Simulation summary

Compound & Case & Method & Remark & O–O distance at the transition state (breaking bond) [Å] & abs(ν$_{imag}$) at the TS, rigid slab [cm^-1] & q$_{ads}$(TS), net Bader charge [e] & Zero-point energy contribution to the forward activation barrier [eV] \\
\hline
the reaction O2* → 2 O* on Rh(211) precovered with 5.6 Cl per nm² & 1.07 nm² cell & rev-vdW-DF2 & the saddle is mainly another motion than the bond's breaking & 1.38 & 74 & -0.66 & -0.01 \\